r2SCAN+rVV10 with HSE06 band edges gives Pm-3m PrCd(100) on P63mc PbI2(0001) [4H polytype] (remark: this method failed a lab check: a barrier's change between two metals on one substrate; 4f levels left out) an n-type Schottky barrier height of -0.04 eV.

r2SCAN with hybrid band edges gives the a-Ba₀.₈Zr₀.₂O₁.₂/InGaAs₂ interface (remark: a learned potential made the glass; this method failed its lab check) an electron injection barrier of 2.228 eV.

r2SCAN+rVV10 with HSE06 band edges predicts that Ir(001) on LaScO3(010) (orthorhombic perovskite structure) has an n-type Schottky barrier height of 3.59 eV.

r2SCAN with HSE06 band edges gives a V contact on InGaAs₂(001) (remark: this method failed a lab check: a barrier's change between two contacts on one III–V crystal; this method failed a lab check: a barrier's change between two nitrides or other such compounds on Si or Ge) an n-type Schottky barrier height of 0.03 eV.

r2SCAN+rVV10 with HSE06 band edges predicts that the Bi₂Te₃ monolayer/Ru(0001) interface (remark: the sheet didn't stay whole; this method failed a lab check: a barrier's change between two contacts, against spectra) has an n-type Schottky barrier height of -0.724 eV and a p-type Schottky barrier height of 1.162 eV.

r2SCAN+rVV10 with HSE06 band edges predicts that an YCu₅(101̄0)/orthorhombic BiVO₄(001) Schottky contact (remark: this method failed a lab check: a barrier's change between two metals on one substrate) has an n-type Schottky barrier height of 0.20 eV.

r2SCAN+rVV10 with HSE06 band edges predicts that a Ta₂Te₃(201̄)/GeSb₂Te₄(0001) Schottky contact (remark: this method failed a lab check: a barrier's change between two metals on one substrate) has an n-type Schottky barrier height of 0.21 eV and a p-type Schottky barrier height of -0.08 eV.

r2SCAN+rVV10 with HSE06 band edges gives the Bi₂Te₃ monolayer/Nb(100) interface (remark: the sheet didn't stay whole; this method failed a lab check: a barrier's change between two contacts, against spectra) an n-type Schottky barrier height of -0.599 eV and a p-type Schottky barrier height of 1.036 eV.

r2SCAN+rVV10 with HSE06 band edges gives a Pd₂Si(101̄0)/AlAs(110) Schottky contact (remark: this method failed a lab check: a barrier's change between two metals on one substrate) an n-type Schottky barrier height of 0.94 eV and a p-type Schottky barrier height of 1.04 eV.

r2SCAN+rVV10 with HSE06 band edges predicts that the BiOI monolayer/CuZn(110) interface (remark: this method failed a lab check: a barrier's change between two contacts, against spectra) has an n-type Schottky barrier height of -0.408 eV.

r2SCAN+rVV10 with HSE06 band edges gives the BiOI monolayer/Pt(110) interface (remark: this method failed a lab check: a barrier's change between two contacts, against spectra) an n-type Schottky barrier height of -0.43 eV.

r2SCAN+rVV10 with HSE06 band edges predicts that a Hf(101̄0)/Ba₂BiSbO₆(101̄1) Schottky contact (remark: this method failed a lab check: a barrier's change between two metals on one substrate) has an n-type Schottky barrier height of 0.14 eV.

r2SCAN+rVV10 with HSE06 band edges gives a TaP(001)/Ca₂SiO₄(100) Schottky contact (remark: this method failed a lab check: a barrier's change between two metals on one substrate) an n-type Schottky barrier height of 4.24 eV and a p-type Schottky barrier height of 1.69 eV.

r2SCAN with hybrid band edges predicts that the a-Al₀.₉Si₀.₁O₁.₅₅/MoS₂ monolayer interface (remark: a learned potential made the glass; this method failed its lab check) has an electron injection barrier of 2.023 eV.

r2SCAN+rVV10 with HSE06 band edges gives the PbI₂ monolayer/VTe₂ interface (remark: this method failed a lab check: a barrier's change between two contacts, against spectra) an n-type Schottky barrier height of 0.485 eV.

r2SCAN+rVV10 with HSE06 band edges gives a CuTe(001)/Bi₂SiO₅(100) Schottky contact (remark: this method failed a lab check: a barrier's change between two metals on one substrate) an n-type Schottky barrier height of 1.73 eV.